With PBEsol, we obtain for amorphous Mo₆₀Si₁₅O₂₅ (a-Mo₆₀Si₁₅O₂₅) (melt-quenched) (remark: a learned potential made the glass) a shortest Si–Si nearest-neighbor distance of 2.43 Å, a Si–O distance of closest approach of 1.60 Å, a Si–Mo distance of closest approach of 2.31 Å, a shortest O–O nearest-neighbor distance of 2.24 Å, an O–Mo distance of closest approach of 1.90 Å and a shortest Mo–Mo nearest-neighbor distance of 2.27 Å. Calculations on amorphous Mo₆₀Si₁₅C₂₅ (a-Mo₆₀Si₁₅C₂₅) (melt-quenched) with PBEsol (remark: some light atoms bonded to each other; a learned potential made the glass) yield a shortest Si–Si nearest-neighbor distance of 2.30 Å, a Si–C distance of closest approach of 1.83 Å, a Si–Mo distance of closest approach of 2.36 Å, a shortest C–C nearest-neighbor distance of 1.43 Å, a C–Mo distance of closest approach of 1.95 Å and a shortest Mo–Mo nearest-neighbor distance of 2.53 Å.